- ruthenium metal (#194), ordered alloy with In substituting for 1 of 16 Ru atoms, P-6m2 Ru15In cell, zero net charge, [0001] tensile loading, transverse and shear stresses relaxed: DFT-PBEsol true stress at 1% elongation 4.77 GPa, true stress at 2.5% elongation 11.4 GPa, true stress at 5% elongation 20.9 GPa, true stress at 7.5% elongation 28.0 GPa, true stress at 10% elongation 31.6 GPa, true stress at 12.5% elongation 32.7 GPa
- gas-phase activation of CH3OH by Ir(Me-amd)(CO)2 to give the oxidative addition product IrH(Me-amd)(CH3O)(CO)2, Me-amd: N,N'-dimethylacetamidinate: PBE0-D3(BJ)//ωB97X-D3(BJ) (remark: the same calculation in ωB97M-V missed its lab check on activation energies) ΔH‡(298 K) relative to separated reactants on the singlet surface 147.1 kJ/mol
- w-aluminium nitride, Zr dopant on an Al site paired with a Si dopant on an Al site, charge +1, C1 symmetry, atom: the defect's Si, with 4 N as neighbours: DFT (r2SCAN) Einstein frequency along the stiffest axis (all other atoms fixed) 584 cm^-1, second-highest vibrational wavenumber from the single-atom partial Hessian (all other atoms frozen) 555 cm^-1, lowest principal Einstein frequency of the atom with the rest of the lattice held fixed 532 cm^-1
- beta-Ga2O3 (C2/m), vanadium (V, which isn't a vacancy) on Ga's site, on the Ga site with 6 O neighbours at a mean 2.00 Å, net spin 1 μB at charge +1 and 2 μB at charge 0: hybrid DFT (HSE06) (remark: such values missed their lab check) emission linewidth at 0 K for electron capture by the +1 charge state 0.60 eV
- ordered AlSb0.5As0.5 (#115), Te dopant on an As site, ordered alloy: hybrid DFT (HSE06) shortest Te–Al bond length, q = +1 2.72 Å, magnitude of the Te displacement from its lattice site for defect charge +1 0.00 Å
- GaF3(01-12) at its sixfold site, reaction Ga* + 3 F* + HNMe2(g) → Ga vacancy + GaF2(NMe2)(g) + HF(g) at a top Ga atom (originally bonded to 6 F), 2.01 nm² cell: rev-vdW-DF2//r2SCAN+rVV10 (remark: r2SCAN+rVV10 missed its lab check on which materials etch) energy of the overall reaction per atom removed 3.81 eV
- carborundum (#186), C substituting for Si at the 30° Si-core basal Shockley partial, 4H polytype, Burgers vector 1/3⟨1-100⟩, line along ⟨11-20⟩, glide plane (0001), core structure: glide set, with its core atoms paired along the line, one defect per 12.3 Å of line: DFT (r2SCAN) nearest-neighbour distance of C in the bulk, charge state 0 1.67 Å, Lowdin charge of C, bulk defect in charge state 0 0.11 e, relaxation volume in the bulk, charge state 0 -9.8 Å³
- hydroxylated (-111) face of monoclinic-phase ZrO2 bearing 4.5 bridging OH groups per square nanometer, C atom (in C6H16HfN2; bonded to 2 H, N and C; one of 2 alike) of the adsorbed product of the step O-H* + O-Hf(NEtMe)3* → (O)2Hf(NEtMe)2* + HNEtMe (earlier: Hf(NEtMe)4 binds at O-H and loses NEtMe as HNEtMe), surface coverage 0.75 nm⁻²: r2SCAN ΔSCF on r2SCAN+rVV10 geometries (remark: its lab check passed, but had no case like this; the product may have lower forms) binding energy Eb of the carbon 1s level with respect to the vacuum level of the surface without adsorbates (calibrated to one measured line) 290.03 eV
- hexagonal lanthanum(III) oxide, O self-interstitial paired with an Y dopant on a La site, charge -2, on the O site with 4 La at 2.37 to 2.45 Å, atom: O with 4 La at 2.26 to 3.06 Å and 4 O at 2.69 to 2.85 Å, part of the defect: r2SCAN ΔSCF (remark: such values missed their lab check) ΔEB(O 1s) relative to the perfect-crystal O site average -0.66 eV, O 1s BE shift due to initial-state effects, relative to the pristine bulk value averaged over O sites -0.66 eV, screening contribution to the O 1s binding-energy shift vs. the oxygen site average in the pristine crystal 0.00 eV
- monolayer ZrS2 on a polar monolayer of α-In2Se3-type In2Te3, 2×2 on √3×√3 cells, rotated by 30°, the polar layer strained to fit, the polar layer's dipole away from ZrS2, which lies on its sixfold side: optB86b-vdW (remark: not checked against measurements) valence band offset (VBO) of ZrS2 measured upward from the polar layer's valence band edge -0.912 eV, EV − E_vac for ZrS2 (E_vac taken beneath the polar layer) -5.440 eV, conduction band edge difference (ZrS2 minus polar layer) -0.322 eV, E_CBM(ZrS2) − E_vac(below the polar layer) -4.346 eV
- an adlayer of CH3CH(CH2)CH3 on Al/Cu-terminated θ-CuAl2(101), 1.41 nm² cell: rev-vdW-DF2 eΦ at an adsorbate coverage of 0.7 per nm² 4.45 eV, average Bader charge per adsorbate at a coverage of 0.7 nm⁻² -0.68 e, eΦ at an adsorbate coverage of 1.4 per nm² 4.33 eV, average Bader charge per adsorbate at a coverage of 1.4 nm⁻² -0.68 e, eΦ at an adsorbate coverage of 2.1 per nm² 4.20 eV, average Bader charge per adsorbate at a coverage of 2.1 nm⁻² -0.68 e
- acid dissociation [Au(C2H3O2)(H2O)] ⇌ [Au(C2H3O2)(OH)]⁻ + H⁺ in water, ligand, in any protonation state: acetate: LC-ωPBE-D3(BJ)/SMD//B3LYP-D4 with no outer waters and a literature proton hydration energy (remark: the same calculation in ωB97M-V/SMD missed its lab check; the method's mean absolute error on like measurements is 4.1 log units) acid dissociation constant (pKa) at 25 °C 6.3
- CHCHCCHO(ads) → CHCHCCO(ads) + H(ads) on the Rh(100) surface: rev-vdW-DF2 (remark: not checked against measurements) surface reaction energy ΔE, each adsorbate in its own cell 0.18 eV
- a-In-Zn-O (cation ratio In:Zn = 1:5), O atom (bonded to 4 Zn; 3.16 Å from the defect) at an O vacancy (charge +2; the missing O was bonded to 1 In and 3 Zn; nearest metals Zn at 1.7 Å, Zn at 1.9 Å, Zn at 2.5 Å, In at 2.7 Å and Zn at 3.3 Å): LAK on r2SCAN geometries (remark: such values missed their lab check; a learned potential made the glass; includes a lasting rearrangement of the glass; the sign means little, as η is near 1) ¹⁷O NMR quadrupolar coupling parameter C_Q -2.99 MHz
- reaction Co(CH3C(O)CC(CH3)O)(acac)2* → Co(acac)2* + CH3C(O)CC(CH3)O* on Co/Si-terminated CoSi2(110), acac: acetylacetonate: optB88-vdW//rev-vdW-DF2 (remark: this method puts whole depositions too far uphill; the surface itself rearranges) surface reaction energy ΔE, each adsorbate in its own cell -0.90 eV
- clean InAs(110) surface, etch step (*As)(*Br)InBr2 → the surface without it + InBr3(g) (InBr3 leaving; once the site has reacted with 3 Br2), surface unit cell of 1.57 nm²: rev-vdW-DF2//r2SCAN+rVV10 (remark: not checked against measurements) overall reaction energy to the desorbed products 1.20 eV